Computed values

## Ag3InCu2Sn2 (space group #38)
PBEsol results
DOS within ~0.2 eV of E_F: 0.247 states/eV per atom